First-principles data

Rb4Sm3BiS8 in R-3m was studied in r2SCAN+rVV10, where its formation enthalpy equals -1.85 eV atom⁻¹. Within r2SCAN+U+rVV10, Cs2MoBrCl6 in P-1 is found to have a formation enthalpy of -1.46 eV atom⁻¹.